Computed values

[HSE06] HfZr3Ir4Ni4 (Cm): ΔH_f = -0.7 eV per atom
[rev-vdW-DF2] NbMo3Se8 (P-6m2), substitutional phosphorus on the selenium site (site 2 of 4), 1 of 24 replaced: ΔE_sub = 1.2 eV
[SOGGA] HfTi2Al4 (I4/mmm), (101) face, 12.4 Å thin film: density of states within about 0.2 eV of the Fermi energy = 0.908 states/eV per atom
[LDA] SnGe7 (R3): density of states within about 0.4 eV of the Fermi energy = 0.247 states/eV per atom
[PBEsol+DMFT] CaMg2MnSe4 (Fmmm), neutral Mg vacancy, 32-atom cell: largest local d moment surviving at long times in the paramagnet = 4.752 Bohr magnetons, largest instantaneous d-shell moment m_inst = 4.778 Bohr magnetons
[PET-OMAD-S (machine-learned potential)] TiTaN (P3m1): ΔH_f = -1.3 eV per atom
[HSE06] HfV6Ga6 (Immm), neutral Ga vacancy (7-fold site), 26-atom cell: density of states within about 0.4 eV of the Fermi energy = 0.598 states/eV per atom
[r²SCAN-L] Sc4RhZnGa2 (R-3m), neutral gallium on the rhodium site, 32-atom host supercell, chemical potentials taken from the elemental phases (remark: doubtful: it includes the strain energy of another functional's geometry): E_form = 0.6 eV
[LDA] MgCd2ZnTe2S2 (Cmm2) (remark: doubtful: it includes the strain energy of another functional's geometry): formation energy referenced to the P-42m phases of MgCd2ZnTe4 and MgCd2ZnS4 = 44.43 meV per atom
[r²SCAN+D3(BJ)] ZrTe3 (P21/m), Hf substituting for Zr, 1 in 8: unit-cell parameter a = 5.899 Å, b lattice parameter = 3.918 Å, c-axis length = 10.21 Å, average distance from the dopant site to its 8 nearest neighbors = 2.995 Å, relative change in mean atomic volume = -0.161 %
[r²SCAN+rVV10] MgSeO4 (I-4), substitutional niobium on the selenium site, 1 of 8 replaced (remark: doubtful: it includes the strain energy of another functional's geometry): ΔE_sub = -4.1 eV
[PBEsol] InGeO3 (P-31m), substitutional antimony on the germanium site, 1 of 6 replaced (remark: doubtful: two programs disagree under PBEsol): ΔE_sub = 2.1 eV
[HSE06] AgAuCl4, two-dimensional (2D) nanosheet: IP = 7.8 eV
[PBEsol] Ti8CN3 (P-4m2), neutral titanium-site vacancy (site 1 of 4), 24-atom host supercell, chemical potentials taken from the elemental phases: E_form = 4.2 eV
[LDA] FePdNi2N (P4/mmm), P substituting for N, 1 in 6 (remark: doubtful: it includes the strain energy of another functional's geometry): ΔE_sub = 1.7 eV
[PBEsol] Cu7GaAl4 (P-1), neutral Cu-on-Al antisite (next to 4 Al and 8 Cu), 24-atom cell, from the pure elements (remark: doubtful): E_form = 0.0 eV
[PBEsol+DMFT] Y2Cu2O5 (C2/m), (100) face, 11.5 Å thin film: largest local d moment surviving at long times in the paramagnet = 0.500 Bohr magnetons, largest instantaneous d-shell moment m_inst = 0.916 Bohr magnetons, quasiparticle mass enhancement = 2.483
[BEEF-vdW] Ti2Fe3Pt4 (C2/m): net spin moment = 0.8 Bohr magnetons per atom
[PBEsol] TiAl3-type TaPd3, substitutional silicon on the palladium site (site 1 of 2), 1 of 27 replaced: density of states within about 0.4 eV of the Fermi energy = 0.402 states/eV per atom
[r²SCAN+D3(BJ)-ATM] V9Te8 (P1), substitutional bismuth on the vanadium site (site 1 of 9), 1 of 18 replaced (remark: doubtful): density of states within about 0.4 eV of the Fermi energy = 0.402 states/eV per atom, spin polarization near E_F = 64.20 %, total spin magnetic moment of the cell = 24 Bohr magnetons, largest on-site spin moment = 2.518 Bohr magnetons
[HSE06] Ti4Fe5Al (P4/mmm), neutral iron-site vacancy (next to 6 Fe and 8 Ti), cell size N_atoms = 40: density of states within about 0.4 eV of the Fermi energy = 0.280 states/eV per atom
[r²SCAN+D3(BJ)-ATM] MgCdS2 (R3m), (11-20) face, 6.1 Å thin film: CBM depth below vacuum = 3.4 eV
[PBEsol+DMFT] Rh2Ni3 (R-3m): largest local d moment surviving at long times in the paramagnet = 0.293 Bohr magnetons, largest instantaneous d-shell moment m_inst = 1.284 Bohr magnetons, quasiparticle mass enhancement = 1.757
[TASK] In3Ga2AlAs6 (P2), substitutional lead on the indium site (site 2 of 2), 1 of 6 replaced: calculated largest energy gap near the Fermi level = 0.360 eV, calculated E_LUMO − E_HOMO = 0.000 eV